DFT results

CoSbS₃ (space group Pnma, #62); r2SCAN shifted to the HSE06 gap; long-wavelength refractive index 3.64; ε_∞ 13.2; refractive index at a wavelength of 589 nm 5.06; zero-frequency electronic birefringence Δn(0) 0.170; Δn(589 nm) 0.597; E_onset (direct absorption, α = 1/μm) 1.81 eV